Simulation summary

Gd2HgS4 [Fd-3m] by r2SCAN => density 5.82 g/cm³, energy above competing phases 37 meV/atom, cohesive energy 4.62 eV/atom
SrPdSi [P213], (100) surface by r2SCAN => surface energy 1.14 J/m²
Nb4WSi3 [I4/mcm] by r2SCAN => volume 15.6 Å³ per atom
Ba6Mn5O16 [Cmce] by r²SCAN+U => formation energy -2.59 eV per atom